A Re substitutional on In (Re_In) in zinc-blende InP (F-43m, #216) was studied in r²SCAN+rVV10 with HSE06 band edges (remark: such peaks were too low in GaN), where its emission maximum assuming radiative electron capture by a center of charge +1 equals 0.74 eV.